## non-crystalline InGaZnO4, O atom (bonded to 2 In and 1 Zn; 2.86 Å from the defect) at an O vacancy (charge +2; the missing O was bonded to 1 In, 1 Ga and 1 Zn; nearest metals Zn at 2.0 Å, Ga at 2.3 Å, In at 2.5 Å, Ga at 3.1 Å and Ga at 3.3 Å)
DFT (r2SCAN) results
remark: such values missed their lab check; a learned potential made the glass
oxygen-17 quadrupolar coupling C_Q: 4.74 MHz
quadrupole asymmetry parameter η: 0.26